Simulation summary

Ca3TaO6 [C2/m] / MACE-MPA-0 (machine-learned potential) / shear modulus (Hill average) 34.67 GPa / Young's modulus (Hill average) 93.27 GPa / Poisson's ratio (Hill average) 0.345 / longitudinal speed of sound in a polycrystal 5.600 km/s / transverse speed of sound in a polycrystal 2.723 km/s / elastic Debye temperature 377.0 K
KCdInCl6 [P312] / r2SCAN meta-GGA / shear modulus (Hill average) 7.58 GPa / Young's modulus (Hill average) 20.02 GPa / elastic constant C11 40.90 GPa / elastic constant C12 21.73 GPa / elastic constant C13 12.79 GPa
ordered Hf0.5Zr0.5SSe [Cm] / rVV10 / shear modulus (Hill average) 23.48 GPa / Young's modulus (Hill average) 58.23 GPa / Poisson's ratio (Hill average) 0.240
ZrMoNi2Si4 [P4mm] / PET-OMat-S (machine-learned potential) / shear modulus (Hill average) 74.82 GPa / Young's modulus (Hill average) 192.9 GPa / elastic constant C11 231.2 GPa / elastic constant C12 136.2 GPa / elastic constant C13 121.3 GPa / elastic constant C33 174.1 GPa
Ru7Al [Fm-3m] / SevenNet-0 (machine-learned potential) / shear modulus (Hill average) 9.51 GPa / Young's modulus (Hill average) 28.21 GPa / elastic constant C11 286.3 GPa / elastic constant C12 258.1 GPa / elastic constant C44 7.27 GPa / Poisson's ratio (Hill average) 0.482
MnAu5Ag2 [I4/mmm] / SevenNet-0 (machine-learned potential) / shear modulus (Hill average) 5.19 GPa / Young's modulus (Hill average) 15.31 GPa / elastic constant C11 115.5 GPa / elastic constant C12 97.86 GPa / elastic constant C13 105.6 GPa / elastic constant C33 131.2 GPa
GeSi4C5 [P3m1], on the lattice of SnSi4C5 / PET-MAD-S 1.6 (machine-learned potential) / shear modulus (Hill average) 159.1 GPa / Young's modulus (Hill average) 357.6 GPa / elastic constant C11 395.1 GPa / elastic constant C12 63.78 GPa / elastic constant C13 23.12 GPa / elastic constant C33 417.8 GPa
Sc2Te2Se [Immm] / MACE-MPA-0 (machine-learned potential) / shear modulus (Hill average) 25.47 GPa / Young's modulus (Hill average) 60.87 GPa / Poisson's ratio (Hill average) 0.195 / longitudinal speed of sound in a polycrystal 3.674 km/s / transverse speed of sound in a polycrystal 2.261 km/s / elastic Debye temperature 243.8 K
SrInAlS4 [P4/nbm] / PET-OMat-S (machine-learned potential) / shear modulus (Hill average) 16.81 GPa / Young's modulus (Hill average) 42.83 GPa / elastic constant C11 49.64 GPa / elastic constant C12 18.46 GPa / elastic constant C13 15.39 GPa / elastic constant C33 96.44 GPa
Lu6Te2S [C2/m] / PET-MAD-S 1.6 (machine-learned potential) / shear modulus (Hill average) 35.23 GPa / Young's modulus (Hill average) 88.73 GPa / Poisson's ratio (Hill average) 0.259 / longitudinal speed of sound in a polycrystal 3.460 km/s / transverse speed of sound in a polycrystal 1.973 km/s / elastic Debye temperature 216.9 K
BaMg6Cu2Au2 [Amm2] / PET-OMAD-S (machine-learned potential) / shear modulus (Hill average) 22.77 GPa / Young's modulus (Hill average) 59.70 GPa / Poisson's ratio (Hill average) 0.311 / longitudinal speed of sound in a polycrystal 3.757 km/s / transverse speed of sound in a polycrystal 1.968 km/s / elastic Debye temperature 238.9 K
ordered Ta0.25Nb0.75N [Cm] / MACE-MPA-0 (machine-learned potential) / shear modulus (Hill average) 156.6 GPa / Young's modulus (Hill average) 409.1 GPa / Poisson's ratio (Hill average) 0.306 / longitudinal speed of sound in a polycrystal 7.577 km/s / transverse speed of sound in a polycrystal 4.008 km/s / elastic Debye temperature 600.2 K